DFT results

With DFT (PBEsol), we obtain for the EuHgPb (10-10) surface (P6$_{3}$mc, hexagonal) (4.3 Å thick layer) (remark: doubtful: the average over energy may be far from the value at the Fermi level itself, and can even change the other way) an electronic DOS in a window of about ±0.2 eV centered on the Fermi energy of 0.937 states/eV per atom and a spin polarisation of the electronic states near the Fermi level of 50.46 %.
Calculations on the MgSc$_{3}$In$_{2}$ (10-10) surface (P-3m1, trigonal) (8.6 Å thick layer) with HISS yield a work function Φ of 3.7 eV.
Calculations on the Mg$_{2}$ZnTe$_{3}$ (010) surface (Cc, monoclinic) (20.1 Å thick layer) with HSE06 hybrid DFT yield a calculated band gap E$_{g}$ of 3.0 eV.
With DFT-LDA, we obtain for the Pt$_{2}$CuAl (100) surface (I4/mmm, tetragonal) (4.0 Å thick layer) an electronic DOS in a window of about ±0.2 eV centered on the Fermi energy of 0.405 states/eV per atom.